DFT results

Crystal; System; Functional; Distance from Sb to N (the 3 nearest N) [Å]; Stretching force constant between Sb and N (the 3 nearest N) [eV/Å²]; Distance from Sb to N (the 4th nearest N) [Å]; Stretching force constant between Sb and N (the 4th nearest N) [eV/Å²]
GaN; antimony substitutional on gallium, defect charge of +2; DFT-PBEsol; 2.00; 15.0; 2.01; 14.0